Formula	Space group	Functional	Mean distance from Ca to its 3 nearest neighbours [Å]	Mean distance from Zn to its 3 nearest neighbours [Å]
monoclinic Ca2Cl3N3Sr3Zn	Cm	PBEsol	2.510	2.098